Calculated properties

* amorphous gallium zinc oxide with an atomic Ga:Zn ratio of 1:1, O atom (of a hydroxyl; neighbours Zn at 1.96 Å (which has 4 O), Zn at 2.01 Å (4 O), Zn at 2.09 Å (4 O); H at 0.974 Å; 0.97 Å from the defect) at an O vacancy holding two H (charge +2; as one H on metal and a hydroxyl; the missing O was bonded to 2 Ga and 1 Zn; nearest metals Ga at 1.8 Å, Zn at 2.2 Å, Ga at 2.9 Å, Zn at 3.1 Å and Ga at 3.2 Å): LAK on r2SCAN geometries (remark: such values missed their lab check; a learned potential made the glass; the sign means little, as η is near 1) ¹⁷O quadrupolar coupling constant C_Q -5.84 MHz, asymmetry parameter η of the electric field gradient tensor 0.89
* bare (0001) face of beta-Si3N4, surface Si atom (bonded to 3 N, and to C of the adsorbate; 0.2 Å below the adsorbate-free surface's top heavy atom) beside intact adsorbed HfCp(NMe2)3, coverage 0.67 per nm²: r2SCAN on r2SCAN+rVV10 geometries (remark: the surface is metastable, as it has a lower form; partly dissociated, with a bond stretched by over 18%; at best metastable, as a reacted form is lower) Bader charge on Si in the ground state 2.97 e, final-state Bader charge of Si, including the core-hole charge 2.58 e